Calculations on (1-ethyl-1,4-cyclohexadiene)(ethylbenzene)ruthenium adsorbed on a full inhibitor layer of trimethoxy(propyl)silane (bound by Si(nPr)(OMe)3 → SiC5H13O2* + CH3O*; 1.7 per nm²) on clean TiN (100) facet (1.78 nm² supercell, gas pressure 10 Pa) with transition-state theory on r2SCAN+rVV10 (remark: not checked against measurements; its electronic state is in doubt; with estimated vibrations) yield a log10(θ) at adsorption-desorption equilibrium for the intact molecule, 250 °C, reactions ignored of -9.4. With r2SCAN on r2SCAN+rVV10 geometries, we obtain for reacted AlHMe2 (split into CH3Al (on Ir), H (on Ir) and CH3 (on Ir)) on bare Ir(111) (coverage 0.98 per nm²) (remark: other products may be lower) a Φ (with adsorbate) of 5.01 eV.